Relaxed structures from a DFT study of interstitial O near the interface of amorphous HfO2 on amorphous InGa3Zn2O8

They can include metastable forms and reference structures, such as a clean host or a free molecule. Learned potentials proposed many of the starting structures, and made any amorphous part.

A periodic cell (Ga30Hf40In10O161Zn20), relaxed in r2SCAN:
261
Lattice="11 0 0 0 11 0 0 0 25.96" pbc="T T T"
O 6.334 8.363 0.008
Ga 0.898 4.815 0.204
O 0.673 1.313 0.371
Ga 1.846 9.33 0.554
O 4.555 5.714 0.735
O 4.325 10.97 0.662
O 0.557 8.036 0.835
O 3.489 8.433 0.903
Zn 4.811 1.867 0.992
O 10.306 5.805 0.962
In 9.768 2.421 1.089
O 7.722 9.949 1.325
Zn 7.316 0.839 1.717
O 1.866 5.488 1.685
O 7.21 5.836 1.714
Zn 7.107 7.947 1.79
In 9.816 9.793 1.827
O 1.076 10.348 1.938
Ga 1.435 1.276 2.127
O 6.255 2.602 2.146
Zn 5.744 4.555 2.1
Ga 4.533 9.757 2.096
O 3.192 2.01 2.18
Ga 0.542 6.753 2.28
O 9.054 7.761 2.336
O 0.621 3.019 2.376
O 9.37 0.845 2.469
Ga 8.924 5.59 2.538
In 3.5 6.752 2.454
O 8.926 3.701 2.559
Zn 2.667 3.822 2.709
O 5.258 8.062 2.864
O 5.794 0.044 2.99
O 1.744 7.839 3.161
O 4.267 4.898 3.386
O 3.372 10.146 3.482
Zn 7.587 2.841 3.641
O 10.617 5.782 3.569
Zn 4.076 0.991 3.715
Ga 1.531 9.647 3.734
Ga 0.189 4.05 3.885
O 10.325 9.625 3.981
O 1.194 0.744 4.064
O 8.195 6.035 4.293
In 10.1 0.78 4.505
In 9.074 7.939 4.494
Ga 6.761 10.64 4.482
O 1.923 4.259 4.564
Ga 5.457 7.876 4.725
O 7.116 8.875 4.699
O 8.027 0.975 4.935
O 3.49 6.902 4.891
O 10.259 2.952 5.03
O 6.615 3.55 5.097
Ga 3.481 5.053 5.17
O 3.696 1.964 5.268
Ga 7.225 5.182 5.553
O 1.634 9.318 5.597
O 5.907 6.429 5.727
O 5.877 0.229 5.988
In 1.913 1.241 6.021
Ga 2.774 8.028 6.141
Zn 5.069 2.901 6.171
O 4.588 8.694 6.361
O 10.815 0.317 6.55
O 9.742 7.896 6.46
Zn 0.028 9.307 6.691
Ga 7.448 1.116 6.774
Ga 10.446 3.396 6.803
O 4.082 4.528 6.847
Ga 4.751 10.382 7.142
O 1.057 2.647 7.314
O 10.53 5.144 7.293
O 7.932 5.193 7.281
O 3.037 0.018 7.404
Zn 5.663 7.222 7.427
O 6.297 2.325 7.583
O 9.077 2.313 7.553
Ga 9.105 6.624 7.63
O 2.029 7.451 7.721
O 8.299 10.744 7.772
Ga 9.914 0.618 8.193
O 7.399 7.654 8.245
Zn 0.915 5.899 8.273
In 7.687 3.606 8.678
O 0.387 9.825 8.664
O 5.769 10.424 8.659
Ga 4.202 4.68 8.78
O 4.534 6.664 8.891
Ga 7.436 9.426 8.878
Ga 2.192 10.348 8.909
Zn 1.761 2.667 9.028
Zn 5.417 1.588 9.214
O 3.752 2.901 9.186
O 10.189 6.907 9.213
Ga 2.839 7.412 9.466
O 6.006 4.635 9.594
O 2.354 5.492 9.596
O 3.458 9.194 9.594
O 1.934 0.793 9.97
O 9.883 0.998 10.012
Ga 10.706 8.698 10.02
O 7.162 2.053 10.079
O 8.93 9.318 10.139
In 6.298 6.651 10.215
O 8.854 4.173 10.447
O 6.402 8.832 10.511
O 1.328 7.87 10.618
Ga 9.535 5.886 10.687
Ga 4.861 9.933 10.69
O 4.783 0.76 10.818
O 1.103 3.171 10.756
Ga 8.3 0.944 11.014
Zn 0.466 0.447 11.115
O 8.126 6.865 11.212
In 3.236 2.028 11.284
Ga 1.804 4.843 11.378
Zn 7.181 3.48 11.536
O 3.474 4.063 11.749
O 10.98 5.391 11.678
Ga 7.943 8.792 11.713
O 5.029 6.727 11.882
O 0.043 9.614 11.877
In 10.218 3.188 12.049
O 7.665 10.667 12.178
O 4.514 9.469 12.426
O 8.277 2.106 12.51
Ga 1.096 8.082 12.524
Ga 4.686 5.107 12.558
O 10.857 1.271 12.732
O 2.092 6.378 12.842
O 6.194 4.152 12.948
O 2.631 0.987 12.974
Zn 5.661 8.114 13.19
O 1.123 3.703 13.347
O 7.575 8.246 13.431
Zn 10.272 10.463 13.445
O 10.554 7.439 13.458
Zn 3.396 10.303 13.647
O 9.523 4.393 13.713
Hf 0.234 5.546 13.873
Hf 7.257 0.781 14.031
O 2.058 8.698 14.088
Hf 1.314 1.908 14.184
O 4.313 5.272 14.42
O 5.501 1.957 14.487
Zn 8.876 7.371 14.568
Hf 3.169 6.975 14.702
O 8.812 10.647 14.698
Hf 5.718 3.942 14.999
O 4.9 8.002 14.963
O 0.482 10.988 15.112
O 10.661 2.408 15.346
O 1.694 5.696 15.346
O 6.049 10.618 15.284
O 8.1 2.093 15.376
O 2.674 2.397 15.614
O 3.261 10.636 15.569
Hf 9.222 3.945 15.724
O 7.257 4.948 15.686
O 10.142 5.854 15.658
Hf 9.706 0.846 16.084
Hf 4.595 1.05 16.098
Hf 1.523 9.551 16.172
O 7.914 7.645 16.288
Hf 6.169 8.842 16.436
O 2.656 7.713 16.592
O 10.984 8.102 16.657
O 5.084 3.42 16.827
O 0.23 4.031 17.077
Hf 0.771 6.227 17.069
Hf 2.039 3.104 17.375
O 5.449 7.179 17.46
O 10.229 10.39 17.473
O 5.978 1.032 17.596
O 8.723 4.436 17.619
Hf 7.086 5.807 17.68
Hf 9.235 8.507 17.756
O 7.591 9.723 17.787
O 9.466 1.845 17.875
O 2.189 10.046 17.93
O 3.516 1.734 17.962
O 5.02 9.624 18.013
O 2.381 4.982 18.073
Hf 3.683 8.09 18.422
O 1.032 1.769 18.544
Hf 5.351 2.614 18.755
O 8.326 6.901 18.755
Hf 10.171 3.637 18.853
O 10.835 5.765 18.895
O 1.659 7.556 18.989
O 6.685 4.241 19.142
Hf 10.147 0.435 19.221
Hf 6.502 10.829 19.234
O 5.779 5.392 19.293
Hf 2.721 0.429 19.374
O 10.204 8.452 19.544
O 7.024 1.883 19.787
O 3.813 6.635 19.849
O 4.7 0.875 20.009
Hf 1.811 5.685 19.954
O 3.263 9.449 20.129
O 8.477 10.689 20.088
O 0.813 10.815 20.231
O 0.855 3.88 20.261
O 9.007 4.493 20.282
O 4.464 3.44 20.431
O 9.916 2.074 20.451
Hf 9.536 6.47 20.472
Hf 1.008 8.79 20.549
O 6.21 9.698 20.962
O 2.451 1.659 21.105
Hf 7.661 3.209 21.194
Hf 4.732 5.367 21.259
O 0.454 6.797 21.291
O 8.127 7.664 21.333
Hf 0.62 2.287 21.509
O 2.657 5.524 21.794
Hf 8.187 9.6 21.828
O 6.696 4.9 21.86
Hf 4.407 9.021 21.877
Hf 4.297 2 21.994
O 10.344 9.44 21.966
O 5.351 7.171 22.102
O 2.335 8.407 22.175
O 6.297 2.115 22.48
O 9.198 5.712 22.486
O 4.265 10.944 22.519
O 8.731 2.818 22.896
O 4.296 3.955 22.917
Hf 7.298 6.645 22.948
O 0.516 3.46 23.11
Hf 1.668 6.74 23.115
O 0.497 0.915 23.211
O 7.287 8.673 23.51
O 8.735 10.753 23.503
Hf 10.731 10.139 23.771
Hf 9.696 4.345 23.857
O 3.219 1.7 24.027
O 0.372 8.18 23.996
O 4.324 8.909 24.024
Hf 7.161 2.173 24.381
O 3.155 6.335 24.412
O 0.352 5.765 24.53
O 5.848 5.914 24.47
Hf 3.969 10.847 24.559
O 6.114 0.285 24.672
Hf 1.316 2.161 24.657
O 8.512 6.542 24.747
Hf 4.19 4.445 24.811
O 8.073 3.895 25.05
O 1.953 10.27 24.951
Hf 7.544 9.94 25.156
O 5.475 2.966 25.398
Hf 10.221 7.327 25.41
Hf 4.69 7.428 25.352
O 10.71 3.469 25.517
O 2.368 3.801 25.483
O 9.646 9.396 25.526
Zn 7.249 5.442 25.82
O 8.248 1.257 25.881

A periodic cell (Ga30Hf40In10O161Zn20, charge -1, net moment 1 μB), relaxed in r2SCAN:
261
Lattice="11 0 0 0 11 0 0 0 25.96" pbc="T T T"
O 6.316 8.359 0.011
Ga 0.92 4.802 0.161
O 0.714 1.297 0.38
Ga 1.851 9.319 0.561
O 4.3 10.961 0.7
O 4.551 5.695 0.754
O 10.318 5.791 0.931
O 0.521 8.062 0.855
O 3.486 8.413 0.911
Zn 4.836 1.848 1.006
In 9.822 2.429 1.101
O 7.753 9.926 1.31
Zn 7.356 0.814 1.704
O 1.866 5.484 1.66
O 7.22 5.818 1.694
Zn 7.118 7.938 1.769
In 9.841 9.771 1.801
O 1.11 10.343 1.953
Ga 1.466 1.265 2.129
O 6.283 2.595 2.149
Zn 5.745 4.543 2.073
Ga 4.538 9.741 2.109
O 3.214 2.009 2.197
Ga 0.544 6.742 2.261
O 9.047 7.734 2.344
O 0.64 3.009 2.377
O 9.395 0.834 2.465
Ga 8.924 5.6 2.535
In 3.501 6.74 2.453
O 8.964 3.708 2.575
Zn 2.664 3.822 2.7
O 5.265 8.052 2.861
O 5.807 0.036 2.973
O 1.748 7.828 3.15
O 4.266 4.893 3.389
O 3.395 10.125 3.516
Zn 7.602 2.843 3.636
O 10.62 5.784 3.556
Zn 4.086 0.98 3.728
Ga 1.542 9.638 3.734
Ga 0.169 4.046 3.869
O 10.322 9.618 3.964
O 1.2 0.746 4.066
O 8.199 6.033 4.299
In 10.099 0.771 4.492
In 9.065 7.945 4.487
Ga 6.765 10.648 4.472
O 1.905 4.258 4.555
Ga 5.445 7.895 4.721
O 7.108 8.884 4.71
O 8.022 0.99 4.921
O 3.475 6.906 4.894
O 10.255 2.95 5.027
O 6.62 3.553 5.095
Ga 3.458 5.058 5.159
O 3.686 1.983 5.261
Ga 7.208 5.193 5.547
O 1.609 9.312 5.589
O 5.892 6.443 5.715
O 5.851 0.259 5.951
In 1.889 1.294 6.011
Ga 2.755 8.034 6.136
Zn 5.054 2.931 6.156
O 4.565 8.717 6.347
O 10.795 0.337 6.539
O 9.716 7.921 6.458
Zn 0.012 9.325 6.688
Ga 7.42 1.153 6.752
Ga 10.409 3.421 6.796
O 4.058 4.547 6.837
Ga 4.715 10.42 7.106
O 1.023 2.678 7.313
O 7.892 5.222 7.285
O 10.489 5.171 7.278
O 2.997 0.045 7.386
Zn 5.626 7.234 7.412
O 9.039 2.341 7.543
O 6.263 2.347 7.573
Ga 9.056 6.66 7.626
O 1.98 7.486 7.71
O 8.266 10.772 7.737
Ga 9.879 0.638 8.177
O 7.352 7.694 8.223
Zn 0.863 5.932 8.27
O 5.732 10.486 8.618
In 7.636 3.635 8.677
O 0.341 9.866 8.658
Ga 4.153 4.708 8.77
Ga 7.372 9.472 8.841
O 4.478 6.701 8.867
Ga 2.154 10.389 8.901
Zn 1.725 2.704 9.029
Zn 5.364 1.612 9.202
O 3.709 2.929 9.177
O 10.132 6.939 9.205
Ga 2.789 7.447 9.453
O 5.95 4.679 9.566
O 2.307 5.525 9.576
O 3.413 9.231 9.589
O 1.885 0.828 9.966
O 9.83 1.032 9.994
Ga 10.65 8.734 10.009
O 7.096 2.101 10.08
O 8.867 9.361 10.101
In 6.235 6.687 10.198
O 8.789 4.208 10.438
O 6.317 8.872 10.473
O 1.276 7.904 10.591
O 1.05 3.222 10.741
Ga 9.466 5.921 10.682
Ga 4.785 9.966 10.721
O 4.711 0.789 10.8
Ga 8.246 0.994 10.996
Zn 0.411 0.478 11.102
O 8.061 6.915 11.189
In 3.179 2.066 11.302
Ga 1.746 4.905 11.367
Zn 7.139 3.515 11.568
O 3.411 4.106 11.726
O 10.917 5.439 11.655
Ga 7.86 8.855 11.656
O 4.955 6.782 11.852
O 10.981 9.626 11.851
In 10.184 3.211 12.02
O 7.559 10.716 12.12
O 8.239 2.132 12.504
Ga 4.603 5.17 12.543
Ga 1.049 8.098 12.508
O 4.429 9.531 12.458
O 10.825 1.309 12.713
O 2.015 6.405 12.796
O 6.088 4.176 12.936
O 2.583 1.059 13.008
Zn 5.569 8.156 13.184
O 1.039 3.74 13.343
O 7.473 8.339 13.366
Zn 10.293 10.513 13.443
O 10.49 7.469 13.48
O 9.393 4.454 13.611
Zn 3.283 10.349 13.696
Hf 0.166 5.556 13.861
Hf 7.19 0.745 14.011
O 1.998 8.728 14.053
Hf 1.263 1.958 14.246
O 5.439 1.936 14.442
O 4.199 5.316 14.387
Zn 8.842 7.615 14.478
Hf 3.11 7.071 14.73
O 8.792 10.632 14.651
Hf 5.521 3.918 14.974
O 4.918 7.981 14.987
O 0.479 0.061 15.069
O 10.53 2.486 15.319
O 1.642 5.784 15.291
O 6.026 10.6 15.271
O 8.012 2.032 15.374
Hf 8.998 3.909 15.554
O 3.182 10.625 15.631
O 2.568 2.378 15.688
O 7.098 4.88 15.677
O 10.144 5.652 15.677
Hf 9.685 0.85 16.059
Hf 4.575 1.021 16.126
O 7.982 7.684 16.211
Hf 1.429 9.596 16.308
Hf 6.197 8.848 16.431
O 2.7 7.833 16.599
O 4.797 3.314 16.722
O 10.984 7.989 16.653
Hf 0.67 6.068 17.041
O 0.382 3.896 17.274
O 10.412 10.349 17.293
Hf 2.222 3.096 17.548
O 8.738 4.317 17.544
O 5.576 7.158 17.509
O 6.034 1.138 17.565
Hf 7.178 5.784 17.627
Hf 9.284 8.519 17.722
O 7.669 9.783 17.719
O 3.57 1.51 17.924
O 9.528 1.662 17.912
O 2.42 5.217 17.865
O 5.041 9.638 17.949
O 2.095 10.007 18.081
Hf 3.758 8.032 18.432
O 1.153 1.698 18.677
Hf 5.341 2.748 18.728
Hf 10.136 3.456 18.847
O 6.216 4.608 18.806
O 8.459 6.919 18.759
O 10.841 5.78 18.935
O 1.793 7.511 19.12
Hf 10.321 0.214 19.227
Hf 6.585 10.944 19.191
O 3.326 3.849 19.277
Hf 2.834 0.395 19.438
O 10.365 8.902 19.415
O 7.12 1.976 19.66
O 4.05 6.512 19.761
Hf 1.875 5.561 19.889
O 4.802 0.904 20.036
O 3.402 9.399 20.143
O 8.5 10.724 20.083
O 0.722 3.885 20.316
O 8.893 4.373 20.253
O 10.036 1.889 20.405
Hf 9.547 6.274 20.515
O 0.984 10.875 20.462
Hf 1.103 8.78 20.557
O 5.256 3.333 20.764
O 6.261 9.687 20.888
O 2.641 1.809 21.075
Hf 7.445 3.192 21.225
Hf 4.759 5.326 21.256
O 0.45 6.802 21.281
O 8.248 7.639 21.344
Hf 0.716 2.154 21.426
O 2.714 5.531 21.743
Hf 8.22 9.603 21.779
O 6.749 5.019 21.875
Hf 4.518 9.002 21.874
O 10.366 9.418 21.962
Hf 4.407 1.935 22.08
O 5.36 7.125 22.105
O 2.412 8.385 22.187
O 6.382 1.952 22.616
O 9.234 5.668 22.55
O 4.341 10.907 22.559
O 8.708 2.774 22.85
O 4.275 3.929 22.941
Hf 7.321 6.687 22.966
O 0.581 3.35 23.072
Hf 1.695 6.732 23.076
O 0.571 0.859 23.206
O 7.165 8.735 23.415
O 8.755 10.71 23.499
Hf 9.79 4.192 23.755
Hf 10.753 10.113 23.751
O 0.432 8.168 23.997
O 4.34 8.872 24.042
O 3.294 1.656 24.078
O 3.165 6.297 24.406
Hf 7.223 2.176 24.46
O 0.369 5.735 24.493
O 5.867 5.901 24.49
Hf 1.373 2.108 24.649
Hf 4.009 10.793 24.603
O 6.158 0.266 24.795
Hf 4.211 4.428 24.825
O 8.444 6.78 24.782
O 8.155 3.938 25.016
O 1.989 10.259 24.968
Hf 7.567 9.876 25.121
O 5.524 2.977 25.435
Hf 10.252 7.3 25.378
Hf 4.688 7.396 25.358
O 10.757 3.43 25.489
O 2.397 3.77 25.489
O 9.68 9.393 25.515
Zn 7.329 5.471 25.789
O 8.332 1.285 25.915

A periodic cell (Ga30Hf40In10O161Zn20, charge -2), relaxed in r2SCAN:
261
Lattice="11 0 0 0 11 0 0 0 25.96" pbc="T T T"
O 8.274 1.467 0.025
Ga 0.903 4.753 0.112
O 6.136 8.43 0.052
O 0.612 1.298 0.494
Ga 1.809 9.403 0.526
O 4.338 10.994 0.709
O 4.492 5.71 0.751
O 0.477 8.12 0.826
O 10.262 5.828 0.889
O 3.406 8.447 0.91
Zn 4.811 1.888 1.025
In 9.821 2.472 1.116
O 7.756 9.906 1.24
O 1.811 5.508 1.611
O 7.201 5.849 1.63
Zn 7.332 0.788 1.658
Zn 7.091 7.953 1.734
In 9.831 9.806 1.782
Zn 5.71 4.583 2.013
O 1.106 10.345 1.988
Ga 4.531 9.744 2.088
Ga 1.434 1.284 2.185
O 3.187 2.014 2.224
O 6.212 2.649 2.178
Ga 0.499 6.763 2.208
O 9.024 7.758 2.337
O 0.631 3.053 2.417
O 9.348 0.846 2.484
Ga 8.893 5.63 2.504
In 3.45 6.757 2.45
O 8.937 3.742 2.579
Zn 2.626 3.849 2.675
O 5.236 8.052 2.852
O 5.827 0.043 2.964
O 1.702 7.811 3.154
O 4.231 4.917 3.375
O 10.588 5.82 3.534
O 3.4 10.124 3.518
Zn 7.558 2.871 3.604
Zn 4.087 0.986 3.722
Ga 1.541 9.621 3.733
Ga 0.148 4.094 3.889
O 10.308 9.629 3.972
O 1.183 0.757 4.091
O 8.157 6.052 4.271
In 10.081 0.781 4.494
In 9.057 7.952 4.473
Ga 6.764 10.65 4.473
O 1.887 4.3 4.568
Ga 5.427 7.889 4.712
O 7.089 8.882 4.711
O 8.018 0.981 4.948
O 3.471 6.929 4.898
O 10.248 2.971 5.038
O 6.624 3.553 5.111
Ga 3.452 5.075 5.153
O 3.684 1.974 5.271
Ga 7.204 5.201 5.538
O 1.608 9.314 5.594
O 5.88 6.443 5.72
O 5.845 0.254 5.957
In 1.89 1.285 6.023
Zn 5.05 2.937 6.153
Ga 2.756 8.042 6.156
O 4.566 8.714 6.366
O 9.713 7.919 6.451
O 10.792 0.338 6.551
Zn 0.001 9.33 6.684
Ga 7.412 1.144 6.76
Ga 10.42 3.424 6.804
O 4.05 4.553 6.837
Ga 4.721 10.415 7.117
O 1.028 2.672 7.327
O 7.907 5.227 7.271
O 10.505 5.173 7.294
O 3.002 0.034 7.397
Zn 5.637 7.243 7.416
O 9.047 2.345 7.55
O 6.262 2.347 7.574
Ga 9.071 6.661 7.628
O 1.997 7.482 7.732
O 8.265 10.773 7.758
Ga 9.878 0.648 8.18
O 7.362 7.691 8.237
Zn 0.878 5.93 8.291
O 5.738 10.476 8.63
In 7.649 3.636 8.662
O 0.361 9.846 8.663
Ga 4.166 4.708 8.77
O 4.494 6.697 8.878
Ga 7.385 9.467 8.866
Ga 2.166 10.373 8.912
Zn 1.738 2.7 9.04
Zn 5.378 1.606 9.205
O 3.724 2.93 9.183
O 10.151 6.941 9.211
Ga 2.805 7.44 9.479
O 5.97 4.676 9.562
O 2.32 5.521 9.601
O 3.428 9.225 9.617
O 1.909 0.821 9.97
O 9.848 1.02 9.996
Ga 10.669 8.735 10.028
O 7.123 2.085 10.062
O 8.883 9.351 10.123
In 6.249 6.686 10.21
O 8.817 4.203 10.42
O 6.34 8.872 10.496
O 1.292 7.897 10.618
Ga 9.487 5.914 10.681
Ga 4.805 9.965 10.742
O 4.735 0.79 10.81
O 1.077 3.206 10.761
Ga 8.266 0.981 11
Zn 0.433 0.48 11.104
O 8.079 6.902 11.19
In 3.199 2.062 11.311
Ga 1.762 4.883 11.4
Zn 7.161 3.514 11.52
O 3.44 4.103 11.739
O 10.931 5.424 11.669
Ga 7.888 8.842 11.692
O 4.96 6.795 11.859
O -0.001 9.637 11.86
In 10.195 3.211 12.066
O 7.585 10.711 12.14
O 8.252 2.141 12.487
Ga 1.063 8.114 12.534
O 4.467 9.536 12.482
Ga 4.623 5.178 12.552
O 10.85 1.308 12.71
O 2.038 6.403 12.828
O 6.151 4.225 12.886
O 2.621 1.05 13.016
Zn 5.606 8.154 13.209
O 1.077 3.746 13.359
O 7.519 8.287 13.395
Zn 10.279 10.52 13.45
O 10.5 7.477 13.458
O 9.45 4.434 13.676
Zn 3.348 10.35 13.745
Hf 0.169 5.579 13.871
Hf 7.187 0.803 14.019
O 2.022 8.732 14.085
Hf 1.3 1.946 14.246
O 5.433 1.976 14.398
O 4.273 5.319 14.407
Zn 8.828 7.449 14.546
Hf 3.122 7.038 14.738
O 8.771 10.677 14.658
Hf 5.697 3.969 14.934
O 4.891 8.023 14.992
O 0.481 0.036 15.05
O 10.551 2.423 15.268
O 1.608 5.785 15.331
O 6.006 10.667 15.284
O 8.004 2.124 15.351
O 2.544 2.422 15.74
Hf 9.148 3.937 15.684
O 7.208 5 15.655
O 10.067 5.819 15.665
O 3.183 10.717 15.655
Hf 9.671 0.849 16.066
Hf 4.558 1.164 16.124
O 7.901 7.721 16.246
Hf 1.426 9.603 16.285
Hf 6.15 8.912 16.453
O 2.679 7.796 16.586
O 5.008 3.308 16.657
O 10.979 8.031 16.674
O 0.09 3.951 17.101
Hf 0.672 6.123 17.087
O 10.384 10.369 17.282
O 5.506 7.205 17.538
O 5.964 1.12 17.593
Hf 1.914 3.044 17.587
O 8.571 4.305 17.599
Hf 7.136 5.858 17.653
Hf 9.239 8.536 17.731
O 7.634 9.813 17.745
O 9.419 1.719 17.892
O 2.289 5.061 17.925
O 5.007 9.654 17.983
O 2.212 9.919 18.04
O 3.533 1.844 18.093
O 1.031 1.369 18.345
Hf 3.685 8.048 18.422
Hf 5.393 2.821 18.697
Hf 9.992 3.521 18.849
O 8.488 6.915 18.752
O 6.084 4.732 18.857
O 10.774 5.633 19.016
O 1.634 7.473 18.993
Hf 10.315 0.253 19.209
Hf 6.514 10.935 19.215
Hf 2.786 0.386 19.407
O 10.294 8.988 19.395
O 1.227 3.557 19.672
O 3.814 6.404 19.714
O 6.995 2.064 19.771
Hf 1.744 5.585 19.914
O 4.751 0.839 20.067
O 3.359 9.35 20.137
O 8.431 10.82 20.119
O 8.668 4.403 20.154
O 10.082 2.003 20.371
O 4.487 3.399 20.443
O 0.971 10.81 20.354
Hf 1.051 8.784 20.504
Hf 9.54 6.14 20.697
O 6.219 9.611 20.798
O 2.498 1.673 21.126
Hf 4.665 5.282 21.221
Hf 7.585 3.156 21.334
O 0.414 6.904 21.27
O 8.198 7.577 21.332
Hf 0.701 2.52 21.463
O 10.77 4.422 21.591
O 2.602 5.461 21.745
Hf 8.167 9.545 21.697
O 6.626 4.896 21.843
Hf 4.489 9.002 21.881
O 10.332 9.401 21.901
Hf 4.311 1.939 21.996
O 5.272 7.101 22.023
O 2.393 8.373 22.155
O 6.291 2.118 22.599
O 4.408 10.91 22.55
O 9.003 5.74 22.739
O 8.811 2.652 22.878
O 4.256 3.932 22.912
Hf 7.163 6.688 22.965
Hf 1.662 6.748 23.053
O 0.463 0.894 23.202
O 0.956 3.293 23.314
O 6.931 8.751 23.28
O 8.679 10.595 23.44
Hf 10.004 4.181 23.57
Hf 10.682 10.138 23.671
O 0.443 8.214 24.002
O 4.217 8.862 24.045
O 3.381 1.65 24.07
O 3.102 6.248 24.397
Hf 7.237 2.274 24.47
O 0.32 5.76 24.469
O 5.818 5.943 24.49
Hf 4.138 10.814 24.595
Hf 1.446 1.91 24.718
O 6.231 0.229 24.779
O 8.143 4.071 24.818
Hf 4.149 4.386 24.805
O 8.29 7.184 24.864
Hf 7.547 9.71 25.05
O 2.013 10.47 25.013
O 10.729 3.417 25.449
Hf 10.214 7.343 25.353
Hf 4.581 7.386 25.372
O 5.526 3.015 25.451
O 9.694 9.479 25.493
O 2.42 3.674 25.604
Zn 7.402 5.547 25.716
